First-principles data

We ran r2SCAN+rVV10 on orthorhombic Li2Ba4Cd3P6 (space group Cmcm, orthorhombic) and found that its mean Bader basin volume (Li) is 3.8 Å³, its mean Bader basin volume (Ba) is 26.6 Å³, its mean Bader basin volume (Cd) is 22.4 Å³ and its mean Bader basin volume (P) is 31.9 Å³.
When monoclinic Pa(SeO3)2F (space group C2/c, monoclinic) is calculated with r²SCAN, the mean Bader basin volume (Pa) is 15.3 Å³, the mean Bader basin volume (Se) is 16.1 Å³, the mean Bader basin volume (O) is 16.3 Å³ and the mean Bader basin volume (F) is 15.6 Å³.
We ran r2SCAN+U on orthorhombic CsGaCrF6 (space group Imma, orthorhombic) and found that its mean Bader basin volume (Cs) is 37.7 Å³, its mean Bader basin volume (Ga) is 6.4 Å³, its mean Bader basin volume (Cr) is 10.3 Å³ and its mean Bader basin volume (F) is 14.6 Å³.
We ran r²SCAN on tetragonal Tl2ZrF6 (space group P4_2/mnm, tetragonal) and found that its mean Bader basin volume (Tl) is 32.5 Å³, its mean Bader basin volume (Zr) is 9.9 Å³ and its mean Bader basin volume (F) is 17.9 Å³.